Simulation summary

ZrO2 + 6.25 at.% In (cation basis), orthorhombic Pbca, antipolar, with 1.56% of O sites empty to balance the dopant charge, +2% biaxial strain relative to the polar phase's (111) plane, lowest-energy orientation for this phase, one Zr30In2O63 SQS cell by r2SCAN+rVV10 => In effective coordination number 6.1, average first-shell bond length of In 2.197 Å, Zr effective coordination number 6.7, average first-shell bond length of Zr 2.161 Å, O effective coordination number 3.4, average first-shell bond length of O 2.161 Å